Computed values

YNi2Sb (P63/mmc) by DFT (r2SCAN) → cell volume per atom 17 Å^3/atom
epsilon-TeI4, +0.75% uniaxial strain along [001] by rev-vdW-DF2 → conduction-band effective mass 1.06 m₀